Computed values

PH3 adsorbed on α-cristobalite SiO2(101) with 4.9 single silanols per nm², coverage 0.61 per nm², intact
functional: ωB97M-V//r2SCAN+rVV10
remark: the same calculation in r2SCAN+rVV10 missed its lab check
E_ads (negative for stable adsorption): -0.32 eV